Simulation summary

Calculations on Pb2O3 [P21/c] with r2SCAN meta-GGA yield a bulk over shear modulus of 2.09, a longitudinal sound speed of 3.60 km/s, a transverse sound speed of 1.94 km/s, a mean sound speed of 2.17 km/s, a Debye temperature of 258 K and a minimum lattice thermal conductivity of 0.67 W/(m K).
With r2SCAN+rVV10, we obtain for C$_{14}$H$_{16}$N$_{2}$OS [P2$_{1}$] a formation energy of -0.04 eV per atom.
With r2SCAN meta-GGA, we obtain for Al$_{6}$CuPd$_{5}$ [Cmmm] an elastic constant (C44) of 94.5 GPa, an elastic constant (C55) of 94.9 GPa and an elastic constant (C66) of 33.2 GPa.
With r2SCAN meta-GGA, we obtain for AlPt$_{3}$Y$_{3}$ [Cmcm] a width of hyperbolic range of 0.00 eV and a mean interband ε2 from 800 to 2500 nm of 45.
With r2SCAN+rVV10, we obtain for In$_{2}$PtPd$_{3}$Te$_{6}$ [P$\bar{3}$m1] a permittivity at 633 nm (ε1) of -8.3 and a permittivity at 633 nm (ε2) of 25.
With r2SCAN meta-GGA, we obtain for Ba2NiTe2F2 [P-4m2] a mean Bader charge (Ba) of 1.56 e, a mean Bader charge (Ni) of 0.08 e, a mean Bader charge (Te) of -0.74 e and a mean Bader charge (F) of -0.86 e.
With r2SCAN meta-GGA, we obtain for the 57Fe Mössbauer spectrum of ScHf4Fe5 [P4/mmm] a mean isomer shift against α-iron of -0.15 mm/s.
With r2SCAN meta-GGA, we obtain for Al$_{4}$Au$_{3}$IrY$_{2}$ [P$\bar{4}$m2] (remark: metallic, and in good metals electrons carry most of the heat) a bulk over shear modulus of 3.00, a longitudinal sound speed of 4.25 km/s, a transverse sound speed of 2.04 km/s, a mean sound speed of 2.30 km/s, a Debye temperature of 257 K and a minimum lattice thermal conductivity of 0.65 W/(m K).